Computed values

Calculations on a surface Ga atom (bonded to 5 O; 1.7 Å below the adsorbate-free surface's top heavy atom) beside reacted GaEt3 (split into C4H10Ga (on O) and C2H5 (on Ga)) on bare β-Ga2O3(010) (coverage 0.73 per nm²) with PBEsol ΔSCF on r²SCAN+rVV10 geometries (remark: its lab check passed, but had no case like this; the surface is metastable, as it has a lower form; other products may be lower) yield a core-level Ga 2p3/2 binding-energy shift (relative to the substrate's own line) of 0.35 eV.
With HSE06 ΔSCF on r²SCAN+rVV10 geometries, we obtain for a surface Ga atom (bonded to 3 N, and to As of the adsorbate; 0.1 Å below the adsorbate-free surface's top heavy atom) beside intact adsorbed AsH3 on clean GaN(10-10) surface (θ = 1.01 nm⁻²) (remark: its lab check passed, but had no case like this) a core-level Ga 2p3/2 binding-energy shift (relative to the substrate's own line) of 0.46 eV.